Simulation summary

| compound | case | theory | m_Co, magnetic moment of the Co solute [μB] |
|---|---|---|---|
| Co impurity in a Σ3 [1-10](112) symmetric tilt boundary of FCC Rh | substituting for Rh, 2.83 solute atoms per nm² | LDA | 1.37 |
| Co at the Σ7 (321)[-111] symmetric tilt grain boundary in fcc Ir | substituting for Ir, 3.62 solute atoms per nm² | GGA-PBEsol | 1.30 |